Calculated properties

Q: What does RPBE on r²SCAN geometries give for the B recoil in BN in F-43m, no. 216 (bonded to 4 N, 184-atom cell at 0 K, kicked along [-1 -0.72 0.65], 11° from pointing at a bonded neighbour, on a line that passes 0.3 Å from the N atom 1.5 Å ahead, one trajectory after a recoil of 35.7 eV) (remark: not checked against measurements)?
A: The stored energy of the relaxed damage is 14.33 eV.

Task: estimate the r2SCAN meta-GGA result for H interstitial adjacent to the In-terminated InP(001)/Al2O3 interface (6.1 Å into the InP from interface 2, the lower cation-terminated (001) face of InP against Al2O3, bonded to 1 P at charge +1, bonded to 1 In at charge -1) (remark: one site in one model; shallow levels aren't counted).
Answer: charge state with the lowest formation energy at every Fermi level in the InP gap 1 e

Q: What does DFT (PBEsol) give for an unsupported (111) film with a thickness of 0.68 nm, made of Pt in Fm-3m, no. 225 (3 atomic layers, with 7.5 Cl atoms/nm² adsorbed in an ordered layer on the top face, 300 K, current along [10-1]) (remark: not checked against measurements; the adsorbed atoms are so close that they probably repel and overlap)?
A: The Sharvin conductance per unit width is 12.6 G₀/nm, the area-specific ballistic conductance G_bal/A is 1.44 ×10¹⁵ S/m², the ballistic conductance per area normalized to the bulk value is 0.674, the conductivity ratio σ/σ_bulk assuming equal, constant relaxation times is 0.545 and the G_bal/G_bal,clean along the same crystal direction is 0.753.

Task: estimate the r2SCAN meta-GGA result for C_O near the a-SiO2/a-InGaZnO4 interface (model 2) (3.4 Å into the amorphous InGaZnO4 from interface 2) (remark: one site in one model; shallow levels aren't counted; includes a wider rearrangement of the stack; its depth differs with its charge).
Answer: thermodynamically stable charge state with EF at the valence band maximum of amorphous InGaZnO4 6 e and q at EF = E_CBM of amorphous InGaZnO4 4 e

Task: estimate the r2SCAN meta-GGA result for a Zn atom (bonded to 4 O; 3.53 Å from the defect) at an O vacancy (charge +2; the missing O was bonded to 1 In and 2 Zn; nearest metals Zn at 2.2 Å, In at 2.2 Å, Zn at 2.2 Å, Zn at 2.5 Å and Zn at 2.8 Å) in amorphous indium zinc oxide with an atomic In:Zn ratio of 1:3 (remark: such values missed their lab check; a learned potential made the glass).
Answer: ⁶⁷Zn C_Q -16.4 MHz and ηQ 0.69

Task: estimate the PBEsol on HSE06 geometries result for an interstitial F atom neighboring Se on a lattice site (F_i–Se_Si) in diamond cubic Si (charge 0, spin 1/2, about Cs symmetry, nucleus: Si with 3 Si at 2.34 Å and 1 Se at 2.41 Å, 4.15 Å from the atom with the most spin) (remark: probably depends on the cell's size; sensitive to the k-mesh).
Answer: spin density integrated over the atom's Voronoi cell 0.051 electrons

Task: estimate the rev-vdW-DF2 result for C_Ti in TiSi(210) (Si/Ti-terminated, site depth 0.8 Å) (axes b < c < a, C relaxes off the site) (remark: run without spin, though it may be magnetic; metastable, as the impurity lies lower away from the site).
Answer: C height above the topmost atoms of the clean surface -1.73 Å, distance of C from the ideal lattice position 1.63 Å, r(C–nearest Si) 1.92 Å, r(C–nearest Ti) 2.06 Å, AIM atomic charge q_C -1.98 e and maximal displacement magnitude among host atoms 0.22 Å

Task: estimate the RPBE//rev-vdW-DF2 result for the reaction AlH(CH3)2* → AlH(CH3)* + CH3* on Al-terminated θ-CuAl2(001) precovered with 1.1 iPr-amd per nm² (1.83 nm² cell, iPr-amd: N,N'-diisopropylacetamidinate) (remark: the clean surface's cell may differ in width).
Answer: transition-state destabilisation relative to the clean surface, both energies referenced to the gas (positive = less stable) 0.36 eV

Q: What does rev-vdW-DF2 give for the transition state for diffusion of N into the Mo/Si-terminated tetragonal MoSi2(110) surface (the most weakly bound atom of an adsorbed layer of 5.6 N atoms/nm² (3 per cell), with the others left on the surface, between its most stable site on the surface and that up to 2.15 Å deep) (remark: the saddle leads to a state with another adatom moved)?
A: The N height above the topmost atoms of the clean surface is 0.94 Å, the r(N–nearest Si) is 1.69 Å, the r(N–nearest Mo) is 2.20 Å, the nearest-neighbor N–N distance between this atom and the rest of the layer is 2.64 Å and the AIM atomic charge q_N is -1.91 e.

Q: What does HSE06 ΔSCF on r²SCAN+rVV10 geometries give for a Sn atom (in ClHOSn; bonded to O and Cl, and to 2 O of the surface) of the adsorbed product of the step O-SnCl3* + H2O → O-SnCl2(OH)* + HCl (earlier: SnCl4 binds at O-H and loses Cl as HCl) on hydroxyl-terminated wurtzite ZnO(0001) with bridging OH at a surface density of 5.6 nm⁻² (coverage 0.92 per nm²) (remark: not checked against measurements; the slab has an unscreened polarization field; the product may have lower forms; less sure, as electrons probably drifted into a level that the hole pulls down)?
A: The Sn 3d5/2 binding energy shift relative to Sn bonded to 4 Cl in gas-phase SnCl4 is -4.91 eV.

Task: estimate the optB88-vdW//rev-vdW-DF2 result for SiH3N(C(CH3)(NCH(CH3)2))(CH(CH3)2)* → iPr-amd* + SiH3* on Cu(111) (iPr-amd: N,N'-diisopropylacetamidinate) (remark: not checked against measurements; a lower, chelated state may have been missed).
Answer: surface reaction energy ΔE, each adsorbate in its own cell -0.16 eV

Task: estimate the rev-vdW-DF2 with HSE06 band edges result for a substitutional H impurity at the Se site (H_Se) in ordered GeSe0.75S0.25 in P-1, no. 2 (an ordered alloy, on the 2i site with 3 Ge neighbours at a mean 2.57 Å, with the pure elements as reservoirs) (remark: not checked against measurements).
Answer: defect formation energy at mid-gap 2.08 eV and equilibrium charge state for a mid-gap Fermi level -1 e

Task: estimate the rev-vdW-DF2 result for CHOH adsorbed on C2H5-precovered Ru(10-15) with 5.9 C2H5 per nm² (1.35 nm² cell) (remark: the layer rearranges into a higher form than its reference, and a lower one may exist; the layer has a lower arrangement that the search missed; the search may have missed a lower arrangement of the layer).
Answer: closest C(ads)–Ru(surf) contact 2.05 Å, r(C–H) within the adsorbate 1.10 Å, r(C–O) within the adsorbate 1.39 Å and r(O–H) within the adsorbate 1.00 Å

Task: estimate the binary-encounter-Bethe (BEB) theory on G0W0 levels//ωB97X-D3(BJ) result for gaseous InBr2 (name: indium dibromide) (remark: this method missed its lab check).
Answer: peak total electron-impact ionisation cross-section 13.0 Å²

Task: estimate the r²SCAN molecular dynamics result for one impact of a neutral 25 eV Ar atom on clean MgO(100) surface (incident along the normal, on a line that passes 1.09 Å from O at the top and 1.11 Å from Mg at the top, slab at 0 K, depths below the host's highest atom, negative above it) (remark: one trajectory, not a mean).
Answer: depth coordinate of the projectile at time 1.2 fs -3.87 Å, depth coordinate of the projectile at time 7.1 fs -3.22 Å, depth coordinate of the projectile at time 13 fs -2.57 Å, depth coordinate of the projectile at time 19 fs -1.92 Å, depth coordinate of the projectile at time 25.5 fs -1.28 Å and depth coordinate of the projectile at time 28.7 fs -1.04 Å

Task: estimate the PBEsol ΔSCF on r²SCAN+rVV10 geometries result for a Ti atom (in C6H18N3Ti; bonded to 3 N, and to O of the surface) of the adsorbed product of the step O-H* + Ti(NMe2)4 → O-Ti(NMe2)3* + HNMe2 on Si0.5Ge0.5(100) with Si–OH and Ge–H on every dimer, alternating sides along the dimer row (coverage 0.82 per nm²) (remark: not checked against measurements; one random arrangement of the alloy; the product may have lower forms; less sure, as electrons probably drifted into a level that the hole pulls down; less sure for a transition metal in a compound).
Answer: core-level Ti 2p3/2 binding-energy shift (relative to Ti bonded to 4 N in gaseous Ti(NMe2)4) -0.48 eV